SG4 gives a neutral Sb-on-In antisite defect (site 1 of 2) in BiIn2Sb3Te9 in P1, #1 (30-atom cell, from the pure elements) (remark: doubtful: it includes the strain energy of another functional's geometry) an E_f of 0.2 eV.

mTASK predicts that As substituting for Se in a sheet of NbMoS3Se (1 in 6) (remark: doubtful) has a vacuum work function of 5.7 eV.

DFT (PBEsol) gives L12 TaCo3 a unit-cell edge length a of 3.589 angstrom, a density ρ of 12.85 g/cm³, an average distance from each atom to its closest neighbor of 2.538 angstrom and a minimum distance between any two atoms of 2.538 angstrom. As measured, it has a = 3.61 Å (α cP4) and a density of 12.25 g/cm³ (α, Cu3Au type, X-ray density, metastable phase, X-ray diffraction).

r2SCAN meta-GGA gives the (010) surface plane of Rb3LaCl6 in C2/m, #12 (12.0 Å film) an E_vac − E_CBM of 2.5 eV.

DFT (PBEsol) gives the (101) surface of Pd2Ge in I4/mmm (13.3 Å film) a N(E) within ~0.2 eV of EF of 0.289 states/eV per atom.

DFT (PBEsol) predicts that Sr5AgO6 in C2/m, #12 has a calculated energy band gap of 0.0 eV.

r2SCAN meta-GGA gives MgZn2HgSTe3 in Pm, #6 a reciprocal of the direction-averaged inverse hole effective mass of 0.261 m₀.

DFT (PBEsol) predicts that a (110) surface slab of Hf2RhZn (about 9 Å thick, with Ir for the outermost Rh) has a N(E) within ~0.2 eV of EF of 0.785 states/eV per atom.

r2SCAN-L gives Sb substituting for S (next to 5 Cd and 1 Sn) in Cd3SnS4 in P4/mmm (1 in 16) a N(E) within ~0.4 eV of EF of 0.128 states/eV per atom.

DFT (PBEsol) predicts that Co substituting for Ni in CeNi2Ge2 in I4/mmm, #139 (25% Co) has a N(E) within ~0.4 eV of EF of 1.975 states/eV per atom, a spin polarisation of the electronic states near the Fermi level of 13.30 %, a net spin magnetization integrated over the cell of 1.898 Bohr magnetons and a maximum atom-resolved spin moment of 0.925 Bohr magnetons.

HSE06 hybrid DFT gives the (110) surface plane of Co2PdAl3 in P4/mmm, #123 (5.9 Å film) a N(E) within ~0.2 eV of EF of 0.272 states/eV per atom, a spin polarisation of the electronic states near the Fermi level of 11.45 % and a maximum atom-resolved spin moment of 1.657 Bohr magnetons.

rMS-RPBEl predicts that the (110) surface plane of Zn2OS in I-42d, #122 (3.5 Å film) has an ionization potential of 6.1 eV.

r2SCAN+SOC predicts that a neutral vacancy on the Sb sublattice in LaYSbO2 in I4mm, #107 (25-atom cell) (remark: doubtful: the cell's symmetry or starting geometry may have kept it from a lower structure) has a N(E) within ~0.4 eV of EF of 0.211 states/eV per atom.

r2SCAN meta-GGA predicts that Lu3In3Te2Se4 in P1, #1 has a ΔEf of -1.3 eV per atom.

r2SCAN+SOC gives Hf substituting for Ti in ZrTiTa2N4 in Pmm2 (1 in 4) a N(E) within ~0.4 eV of EF of 0.344 states/eV per atom.

HSE06 hybrid DFT predicts that the (100) surface plane of Sr5Se4Te in I4/m, #87 (14.9 Å film) has a γ_surf of 0.5 J m⁻².

r2SCAN meta-GGA predicts that Ag4Cu3 in R-3m, #166 has a unit-cell edge length a of 2.794 angstrom and a cell parameter along the c axis of 46.43 angstrom.

r2SCAN meta-GGA gives Mo3Se3I in R-3 a N(E) within ~0.4 eV of EF of 0.485 states/eV per atom.

DFT (PBEsol) gives the (001) surface plane of Zr2InN in Cmcm, #63 (4.6 Å film) a vacuum work function of 3.5 eV.

SevenNet-l3i5 (machine-learned potential) gives neutral O in an interstitial position in KRhTe2 in R-3m, #166 (28-atom cell, from the pure elements) an E_f of -1.7 eV.

HSE12+SOC gives the (110) surface plane of RbAuC2 in P4/mmm, #123 (15.8 Å film) an E_vac − E_CBM of 2.5 eV.

SG4 predicts that a neutral vacancy on the W sublattice in TaWMoP3 in R3, #146 (24-atom cell, from the pure elements) (remark: doubtful: it includes the strain energy of another functional's geometry) has an E_f of 2.1 eV.

HSE06 hybrid DFT predicts that the (11-20) surface plane of MgPt2Zn2Ga2 in R-3m, #166 (8.6 Å film) (remark: doubtful: it includes the strain energy of another functional's geometry) has a γ_surf of 1.2 J m⁻².

r2SCAN meta-GGA predicts that a neutral vacancy on the Ni sublattice in PdNiCuIn2 in P3m1, #156 (30-atom cell) has a N(E) within ~0.4 eV of EF of 0.467 states/eV per atom.

SG4 gives YSi2 in Fddd a N(E) within ~0.4 eV of EF of 0.414 states/eV per atom.

r2SCAN meta-GGA predicts that the (11-20) surface plane of Hg2ZnSTe2 in P3m1, #156 (4.4 Å film) has an average distance from each atom to its closest neighbor of 2.520 angstrom, a slab thickness between the outermost nuclei of 3.072 angstrom and a minimum distance between any two atoms of 2.266 angstrom.

r2SCAN meta-GGA gives Hf2Ag7Au in Amm2, #38 a density ρ of 11.97 g/cm³, an average distance from each atom to its closest neighbor of 2.860 angstrom, a unit-cell edge length a of 4.959 angstrom, a cell parameter along the b axis of 4.958 angstrom, a cell parameter along the c axis of 14.77 angstrom and a mean interatomic distance between gold and its 10 nearest neighbouring atoms of 2.879 angstrom.

DFT (PBEsol) predicts that MgCd7SSe7 in P3m1, #156 has a calculated max. energy gap near EF of 0.673 eV and a calculated energy gap between occupied and unoccupied states of 0.673 eV.

r2SCAN meta-GGA gives Si substituting for Al (4-fold site) in La2Ag4ZnAl3 in C222, #21 (1 in 9) a unit-cell edge length a of 6.347 angstrom, a cell parameter along the b axis of 6.385 angstrom, a cell parameter along the c axis of 10.45 angstrom, a mean dopant–neighbour distance over the 4 closest atoms of 2.571 angstrom and a volume change per atom of -0.631 %.

DFT-LDA gives the (110) surface plane of Ti2Nb3N5 in I4/mmm, #139 (8.6 Å film) (remark: doubtful: it includes the strain energy of another functional's geometry) a γ_surf of 1.8 J m⁻².

DFT (PBEsol) gives a neutral K-on-Rb antisite in Rb2KNbO4 in I-42m (40-atom cell, from the pure elements) an E_f of -0.1 eV.

MACE-MPA-0 (machine-learned potential) predicts that Cd substituting for Sb in SnSbAs2 in R3m, #160 (1 in 7) (remark: doubtful: it includes the strain energy of another functional's geometry) has a substitution energy E_sub of 0.3 eV.